DFT results

Formula  Case  Theory  Remark  ¹⁷O C_Q [MHz]  Electric field gradient asymmetry parameter
amorphous InGaZnO4  O atom (bonded to 1 In, 1 Ga and 1 Zn; 3.04 Å from the defect) at an O vacancy holding one H (charge +1; as H on metal; the missing O was bonded to 1 In and 3 Zn; nearest metals Zn at 1.8 Å, Zn at 2.0 Å, In at 2.2 Å, Zn at 2.6 Å and Ga at 3.3 Å)  r2SCAN meta-GGA  such values missed their lab check; a learned potential made the glass  4.67  0.43